Calculated properties

Formula & Symmetry & System & Functional & Remark & Work function [eV] \\
\hline
ZrRu$_{2}$Si$_{2}$ & - & thin (100)-oriented layer, about 8 Å thick, orientation given in the ordered crystal's axes, with nickel in place of the outermost ruthenium & PBEsol & - & 4.69 \\
AuBi$_{2}$Sb & R$\bar{3}$m & (10$\bar{1}$0) face, thickness t = 5.0 Å & r2SCAN+D4+SOC & - & 3.79 \\
V2MoCr & Fm-3m & (110) surface, 6.3 Å film & LDA & - & 4.99 \\
CoAlCl$_{6}$ & - & neutral vacancy on the Cl sublattice in a sheet, 32-atom simulation cell & r2SCAN+rVV10 & doubtful: the run may have ended in a false, metastable or unconverged electronic or spin state & 7.03 \\
NbIrCuAl & F$\bar{4}$3m & (110) face, thickness t = 4.3 Å & HLE17 & - & 4.69 \\
FrRhF$_{6}$ & R$\bar{3}$ & (11$\bar{2}$0) face, thickness t = 12.0 Å & PBEsol & - & 7.33 \\
HfCrRuAl & F$\bar{4}$3m & (110) face, thickness t = 11.0 Å & r2SCAN+SOC & - & 4.42 \\
YHfN$_{2}$ & R$\bar{3}$m & (11$\bar{2}$0) face, thickness t = 9.8 Å & HSE06 & - & 2.80 \\
ZnPSeS$_{2}$ & - & neutral antisite Se on the P sublattice in a sheet, 30-atom simulation cell & r2SCAN & doubtful: the cell, or its vacuum, may be too small for this result & 5.31 \\
Ru$_{2}$PtCuAl$_{2}$ & P4/mmm & (110) face, thickness t = 4.3 Å & r2SCAN & - & 4.60 \\
Ti$_{2}$Rh$_{3}$Cu & - & thin (10$\bar{1}$0)-oriented layer, ~7 Å thick ({211} of the parent cubic lattice) & BEEF-vdW & - & 4.30 \\
TaMnPt$_{2}$ & I4/mmm & (100) face, thickness t = 3.9 Å & PBEsol+SOC & - & 4.80 \\